Calculations on AuAg3 (C2/m) with r2SCAN+SOC yield a density of states within about 0.4 eV of the Fermi energy of 0.259 states/eV per atom.
With DFT (r2SCAN), we obtain for Ag₃Mg₃Pd₂ (P6̄2m, No. 189) a ΔEf of -0.36 eV per atom.
With hybrid DFT (HSE06), we obtain for Pd replacing Au (5-fold site) in AgAu₃La₂Si₄ (P4̄m2, No. 115) (substituted fraction x = 1/12) a substitutional energy of -1.14 eV.
Calculations on neutral Zr on the Sb site in AlSb₄SnZr₁₀ (C2, No. 5) (32-site supercell) with DFT (PBEsol) yield a density of states within about 0.4 eV of the Fermi energy of 0.802 states/eV per atom.
With DFT (LDA), we obtain for I replacing Br in Br₄Rb₂Se (I4/mmm, No. 139) (substituted fraction x = 1/16) a theoretical width of the largest electronic gap close to EF of 1.627 eV and a theoretical energy gap between occupied and unoccupied states of 1.627 eV.
Calculations on Hf2Ni3Cu4 (C2/m) with vdW-DF-C09 (remark: doubtful: it includes the strain energy of another functional's geometry) yield a ΔEf of -0.34 eV per atom.
With SevenNet-0 (machine-learned potential), we obtain for Ga replacing In in wurtzite indium monoarsenide (P6₃mc, No. 186) (substituted fraction x = 1/18) a substitutional energy of -0.19 eV.
Calculations on a thin film exposing the (001) face of CaIn₂Ni (t ≈ 8 Å, outermost In atoms replaced with Al) with DFT (r2SCAN) yield a vacuum work function of 4.05 eV.
With MS-B86bl, we obtain for As replacing P (4-fold site) in Cu₄GeP₃Sr₂ (P4̄m2, No. 115) (substituted fraction x = 1/12) (remark: doubtful: it includes the strain energy of another functional's geometry) a substitutional energy of -0.21 eV.
Calculations on a neutral native Ca interstitial in Ca₃LaMg₄ (P4/mmm, No. 123) (32-atom host supercell, chemical potentials taken from the elemental phases) with DFT (PBEsol) yield a defect formation enthalpy ΔHf of 2.13 eV.
Calculations on neutral La on the Ba site in Ba₂LaO₆Ru (P1̄, No. 2) (30-atom host supercell, chemical potentials taken from the elemental phases) with r2SCAN+rVV10 (remark: not the ground state; doubtful: it includes the strain energy of another functional's geometry) yield a defect formation enthalpy ΔHf of -1.08 eV.
Calculations on AgAu₂Zn₄ (R3̄m, No. 166) with DFT (r2SCAN) yield a density of states within about 0.2 eV of the Fermi energy of 0.264 states/eV per atom.
Calculations on a neutral Tl-on-Ta antisite in KTl2TaSe4 (I-42m) (32-atom cell, from the pure elements) with PET-OMAD-S (machine-learned potential) yield a defect formation enthalpy ΔHf of 3.19 eV.
Calculations on Ta6Nb5 (C2/m) with hybrid DFT (HSE06) (remark: doubtful: it includes the strain energy of another functional's geometry) yield a ΔEf of 0.00 eV per atom.
Calculations on TiV4Pt5 (P4/mmm) with DFT (PBEsol) yield a softest optical mode frequency at q = 0 (negative if unstable) of 51.19 cm-1.
With hybrid DFT (HSE06), we obtain for Zn replacing Al in Al₂CaPt₇Sr₂ (C2/m, No. 12) (substituted fraction x = 1/6) a density of states within about 0.4 eV of the Fermi energy of 0.299 states/eV per atom.
Calculations on a neutral Mo vacancy (site 2 of 3) in WMo7 (R-3m) (32-atom cell, Mo-rich) with r2SCAN+SOC (remark: doubtful: it includes the strain energy of another functional's geometry) yield a defect formation enthalpy ΔHf of 3.15 eV.
With DFT (LDA), we obtain for Ir₄MgSb₃Sr₂ (P4̄m2, No. 115) a density of states within about 0.4 eV of the Fermi energy of 0.532 states/eV per atom.
Calculations on 2Ha-tantalum(IV) selenide with mBEEF yield a density of states within about 0.4 eV of the Fermi energy of 0.638 states/eV per atom.
Calculations on a Re substitutional in Ag (metallic silver) (substituted fraction x = 1/27) with DFT (r2SCAN) (remark: doubtful) yield a density of states within about 0.4 eV of the Fermi energy of 0.320 states/eV per atom, a total spin moment per cell of 2.469 μ_B and a highest spin moment of any atom of 2.175 μ_B.
With rMS-RPBEl, we obtain for CsNaPtAs2 (Cmcm) (remark: doubtful: it includes the strain energy of another functional's geometry) a ΔEf of -0.49 eV per atom.
Calculations on the (111) surface plane of MoZn₃ (Pm3̄m, No. 221) (thickness t = 11.0 Å) with vdW-DF-cx yield a density of states within about 0.2 eV of the Fermi energy of 0.563 states/eV per atom.
Calculations on HfAgCuIn (F-43m) with r2SCAN+SOC yield a theoretical bandgap energy of 0.00 eV.
With DFT (r2SCAN), we obtain for As replacing Si (site 1 of 7) in Ge₄Si₇Sn (P3m1, No. 156) (substituted fraction x = 1/28) a lattice parameter along the a axis of 3.974 Å, a lattice parameter c of 19.39 Å, a mean dopant-site bond length (CN = 4) of 2.505 Å and an atomic volume change ΔΩ/Ω0 of 0.365 %.